gaseous niobium pentafluoride (NbF5), Nb atom (bonded to 5 F), isolated molecule
functional: RPBE ΔSCF on r2SCAN+rVV10 geometries
remark: its lab check passed, but lacked some of these elements; its calibration, in a metal, may not carry over; less sure for a transition metal in a compound
core-level Nb 3d5/2 binding energy (from the vacuum level, calibrated to one measured line): 216.50 eV